First-principles data

Formula	Space group	System	Method	Result
TiHg	P4/mmm, No. 123	-	r²SCAN	ΔHf -0.13 eV per atom
MgNiO2	Pmmm	Cu substituting for Ni, 1 in 8	r²SCAN+rVV10	M_tot per cell 1 μB; maximum local spin moment 1.576 μB
La3Al3Si	Imm2, No. 44	-	r²SCAN	computed band-gap energy 0.00 eV
In2AlP3	Cm	(010) surface, 6.1 Å film	HSE12	computed band-gap energy 1.36 eV